Formula; Space group; Case; Functional; Remark; Result
amorphous 10:1:1 indium-gallium-zinc oxide; -; "O atom (bonded to 3 In and 1 Zn; 3.74 Å from the defect) at interstitial H (charge -1; as a hydroxyl; nearest metals Zn at 2.5 Å, In at 2.6 Å, In at 2.6 Å, In at 3.0 Å and In at 3.3 Å)"; r2SCAN; "such values missed their lab check; a learned potential made the glass; it may ionize in a larger cell; metals trap two of the electrons, and in HSE06 such forms are almost never as stable as charge +1"; "electric quadrupole coupling constant C_Q of the O-17 nucleus -2.84 MHz; η (EFG) 0.31"
m-HfO₂; -; nickel atom occupying a hafnium lattice site, charge +1, spin 1/2, about C1 symmetry, nucleus: O with 1 Ni at 1.87 Å and 3 Hf at 2.18 to 2.31 Å, 3.82 Å from the atom with the most spin; HSE06; "a lower, rearranged state exists; the ground state is unsure"; "a_iso(¹⁷O) 5.43 MHz; ¹⁷O dipolar hyperfine coupling T (A∥ = a_iso + 2T) 2.10 MHz; ¹⁷O quadrupolar coupling constant CQ -7.76 MHz; quadrupole asymmetry parameter 0.12; Voronoi spin population of the atom -0.013 electrons; s-orbital spin population in the atom's PAW sphere -0.001 electrons"
gas-phase conversion of Zn(C₂H₅)₂ to Zn(C₂H₅)Cl via protonolysis by HCl with release of C₂H₆; -; -; transition-state theory with Eckart tunneling on PW6B95-D3(BJ)//ωB97X-D3(BJ); the same calculation in ωB97M-V missed its lab check on rates; "base-10 logarithm of the limiting high-pressure rate constant k∞ in cm³ molecule⁻¹ s⁻¹ at 100 °C -16.1; base-10 logarithm of the limiting high-pressure rate constant k∞ in cm³ molecule⁻¹ s⁻¹ at 200 °C -15.5; base-10 logarithm of the limiting high-pressure rate constant k∞ in cm³ molecule⁻¹ s⁻¹ at 300 °C -15.1; base-10 logarithm of the limiting high-pressure rate constant k∞ in cm³ molecule⁻¹ s⁻¹ at 400 °C -14.8"
MoOI₂* dissociation to MoI₂* + O* at the (321) surface of molybdenum; -; -; optB88-vdW//rev-vdW-DF2; "the same calculation in rev-vdW-DF2 missed its lab check; a bond is so stretched that an adsorbate may be little more than its pieces; the barrier may be far too high, as the path may not begin at the reactant's lowest pose"; barrier height from the adsorbed reactant to the transition state 0.53 eV
an isolated pair of neutral B and Cu atoms; -; lowest electronic state found, head-on collision, by centre-of-mass energy; scalar-relativistic ωB97M-V; not checked against measurements; "closest-approach distance at 1 eV 1.386 angstrom; closest-approach distance at 3 eV 1.298 angstrom; closest-approach distance at 10 eV 1.121 angstrom; closest-approach distance at 30 eV 0.909 angstrom; closest-approach distance at 100 eV 0.688 angstrom; closest-approach distance at 300 eV 0.508 angstrom"
cubic RhAl; Pm-3m; off-stoichiometric, +0.2 at.% Rh; RPBE + transition-state theory with r2SCAN vibrations; "the same calculation in r2SCAN missed its lab check on diffusion in compounds; a lower path may exist"; "-d ln D/d(1/kBT) at 300 °C, D being the net-transport (not tracer) diffusivity of Al 1.94 eV; log10 D_Al (cm²/s) at 100 °C, net transport, not tracer -29.6; log10 D_Al (cm²/s) at 300 °C, net transport, not tracer -20.5; log10 D_Al (cm²/s) at 400 °C, net transport, not tracer -17.9"
Al(CH₃)Cl₂* on γ-TiAl(110) with Al termination; -; -; detailed balance with unit sticking on optB88-vdW//rev-vdW-DF2; the same calculation in rev-vdW-DF2 missed its lab check on binding energies; "log10 k_des (s⁻¹) at 200 °C -0.6; log10 k_des (s⁻¹) at 300 °C 2.5; log10 k_des (s⁻¹) at 400 °C 4.6"
polar orthorhombic ZrO₂ (space group 29) with cation-site La at 6.25% and compensating O vacancies on 1.56% of the O sublattice; -; (001) film, +1% epitaxial strain, one Zr₃₀La₂O₆₃ SQS supercell; PBEsol; not checked against measurements; "unit-cell edge length a 5.337 angstrom; cell length b 5.127 angstrom; c lattice parameter 5.084 angstrom"
dissociation of adsorbed Co(CH₃CH(CH₃)NCHCHNC(CH₃)CH₃) into adsorbed Co and adsorbed CH₃CH(CH₃)NCHCHNC(CH₃)CH₃ on Al/Co-terminated CoAl(110); -; -; harmonic transition-state theory on rev-vdW-DF2; "this method missed its lab check on barriers; the program warned about an electronic state; the saddle has no imaginary mode on a rigid slab"; log10 of the reverse rate constant in s⁻¹ at 300 °C, per site at unit coverages 1.7
breaking of the silicon-hydrogen bond in Si(GeH₃)(SiH₃)(OH)-H (a molecular model of SiGe) by the F⁻ ion in water; -; 3 additional explicit water molecules, 1 M etchant, associative mechanism; PBE0-D3(BJ)/SMD//B3LYP-D4; "this method missed its lab check; no saddle was found, so a constrained structure stands in for it"; G(TS2) − G(separated reactants) for the Si–H bond-breaking step at 25 °C 82.6 kJ/mol
hexagonal wurtzite GaN with a cation-site Mg fraction of 4.17% and an anion-site O fraction of 4.17%; -; cell and ions relaxed to zero stress, single Ga₄₆Mg₂N₄₆O₂ SQS cell; r2SCAN+rVV10; not checked against measurements; "unit-cell edge length a 3.183 angstrom; c lattice parameter 5.177 angstrom"
diamond cubic Si; Fd-3m; tantalum in an interstitial position, total magnetic moment 2 μB for q = +1 and 1 μB for q = 0; HISS; "the spin is unsure; such values missed their lab check"; "E_rel (q = +1, from the q = 0 geometry) 0.09 eV; Huang–Rhys factor in charge state +1, starting from the geometry of charge state 0 3.7; accepting-mode phonon energy ħΩ for charge state +1, along the +1/0 configuration coordinate 25 meV; E_rel (q = 0, from the q = +1 geometry) 0.09 eV; Huang–Rhys factor in charge state 0, starting from the geometry of charge state +1 3.5; accepting-mode phonon energy ħΩ for charge state 0, along the +1/0 configuration coordinate 25 meV"
interstitial hydrogen in amorphous indium gallium zinc oxide (In:Ga:Zn = 4:2:3); -; -; HSE06 (relaxed in HSE06) + transition-state theory with r2SCAN prefactors; "a learned potential made the glass; the activation energy is too high, to judge by measurements"; sample-to-sample σ of the diffusion activation energy Ea(D), charge +1, temperature range 100–400 °C 0.17 eV
4H-SiC; -; oxygen atom occupying a carbon lattice site, 4H phase, defect on the C h site, charge state +1, 1 unpaired spin, without free-carrier scattering, orientationally averaged; PBEsol (partly with r2SCAN force constants) + T-matrix and Boltzmann transport; "the same calculation in r2SCAN missed its lab check on dopants that give free carriers; the defect's scattering is probably a little low; leaves out scattering by the defect's spin or reorientation; from a small supercell, whose images affect the defect strongly"; "defect concentration for a 10% reduction in lattice thermal conductivity at 300 K 3.3e+18 cm^-3; defect concentration for a 50% reduction in lattice thermal conductivity at 300 K 6.1e+19 cm^-3"
wurtzite Al₀.₇₅Sc₀.₂₅N with 12.5% Lu on the cation sublattice; -; fully relaxed, single Al₃₀Sc₁₂Lu₆N₄₈ SQS, single domain; r2SCAN; not checked against measurements; "e33 2.54 C m⁻²; e31 -0.75 C m⁻²; e15 -0.22 C m⁻²; piezoelectric modulus e31,f of a laterally clamped film -2.38 C m⁻²"
t-ZrO₂ (space group P42/nmc) with 3.12% Ca on cation sites, 1.56% compensating V_O and 1.56% uncompensated V_O, each per O site; -; cell and ions relaxed to zero stress, single Zr₃₁CaO₆₂ SQS cell; PBEsol; the same calculation in r2SCAN+rVV10 missed its lab check; "average clamped static dielectric constant 50.3; minimum principal value of the static relative permittivity tensor at fixed strain 21.8; intermediate principal value of the clamped static dielectric tensor 61.0; largest principal static dielectric constant at fixed strain 67.9"